Calculated properties

[MS2] NbTiCAs [P63mc], neutral missing niobium atom, simulation box of 32 atoms: density of electronic states g(E) within roughly 0.4 eV on either side of the Fermi level = 0.411 states/eV per atom
[rVV10] MoTaSe2Te2 [P3m1], neutral missing molybdenum atom (next to 6 Te), simulation box of 36 atoms (remark: doubtful): total spin magnetic moment of the cell = 0.616 μB, largest local magnetic moment (spin contribution) = 0.131 μB
[DFT (PBEsol)] Ba5Mg4Ga, (110) film, about 9 Å thick ({110} on the underlying cubic axes), with Al for the outermost Ga: computed band gap = 0.00 eV
[DFT (PBEsol)] GaMnCuS3 [P1]: a = 3.713 Å, lattice constant b = 5.368 Å, c-axis length = 6.520 Å